First-principles data

ordered Sc₀.₁Ga₀.₁In₀.₆Al₀.₂N (space group C2) / HSE06 / average bond length from Sc to its 4 closest atoms: 2.090 Å / average bond length from Ga to its 4 closest atoms: 1.976 Å